DFT results

A gain peak (mostly the N-C stretch of CH2 bonded to C and N) in the infrared difference spectrum (after less before, reacting groups only, field normal to the surface, 20 cm-1 line width) of the step Si-H* + Hf(NEtMe)4 → Si-Hf(NEtMe)3* + HNEtMe on Si(100)-(2×1), with one H on each dimer atom (1.2 nm² cell) was studied in r2SCAN+rVV10 (remark: the product may have lower forms), where its harmonic wavenumber equals 1177 cm-1.
Within r2SCAN+rVV10, the band of the O-H stretch of hydrogen-bonded OH bonded to Si (the higher in wavenumber of 2 such; one mode per cell) at the reacting site before the step O-H* + SiMe3(NMe2) → O-SiMe2(NMe2)* + CH4 on a-SiO2 (4.1 OH/nm²) (1.5 nm² supercell) (remark: such values missed their lab check in r2SCAN+rVV10; one small patch, and a learned potential made the glass) is found to have a harmonic wavenumber of 3604 cm-1 and a harmonic wavenumber with D in place of H of 2624 cm-1.
Within HSE06 at r2SCAN's lattice, C on Si's site next to interstitial H in beta-Si3N4 (P63/m) (charge -3, C1 symmetry, local vibrational mode: the highest of 3 found about its light atoms, mainly a stretch of C-H) (remark: further local modes may be missing) is found to have a harmonic wavenumber of 3271 cm-1.